Q: What does HSEsol give for orthorhombic SrEu3Mg4Bi8 (Amm2) (remark: doubtful: it includes the strain energy of another functional's geometry)?
A: The energy of mixing from EuMgBi2 and SrMgBi2 in the I4/mmm structure is -1.037 meV/atom.